Simulation summary

With r²SCAN+rVV10, we obtain for aurivilliusite (Hg2OI) a highest phonon frequency of 531 cm-1, a highest longitudinal phonon frequency at gamma of 531 cm-1, a mean phonon frequency of 152 cm-1, a Debye temperature of the mean phonon frequency of 291 K, a widest phonon gap of 91 cm-1 and a zero point energy of 28.2 meV/atom. Calculations on Ca2Pt3ZnSi4 (calcium platinum zinc silicide) in P-4m2 with PBEsol + spin-orbit coupling yield a plasma energy (a) of 5.5 eV and a plasma energy (c) of 3.5 eV. With r2SCAN, we obtain for cubic HfW2O8 a largest Pockels coefficient of 0.29 pm/V, a largest n3r of 1.77 pm/V, a largest n3r over the permittivity along the field of 0.17 pm/V and a refractive index of 1.819. Calculations on LaZnAl11O19 in P63mc with r2SCAN yield a highest polar longitudinal frequency of 881 cm-1. With r²SCAN+U+rVV10, we obtain for Co3TeO8 in R-3m a mean phonon frequency of 442 cm-1, a Debye temperature of the mean phonon frequency of 848 K, a widest phonon gap of 20 cm-1, a zero point energy of 82.2 meV/atom and an isochoric specific heat at 298 K of 0.472 J/(g K). Calculations on BeSnAsP in I212121 (at 600 K) with r2SCAN yield a cubic forces at classical thermal displacements percent of harmonic of 22, a four phonon percent of heat carrying phonons scattering of 12 and a tunnelling percent of conductivity of 1. With r2SCAN, we obtain for ferroelectric orthorhombic ZrO2 (temperature: 600 K) a frequency below which heat is carried (50%) of 90 cm-1 and a frequency below which heat is carried (90%) of 361 cm-1. Calculations on CdZn7Se8 (cadmium zinc selenide) in F-43m with r2SCAN yield a highest phonon frequency of 243 cm-1, a highest longitudinal phonon frequency at gamma of 243 cm-1, a mean phonon frequency of 149 cm-1, a Debye temperature of the mean phonon frequency of 286 K, a widest phonon gap of 0 cm-1 and a zero point energy of 27.7 meV/atom.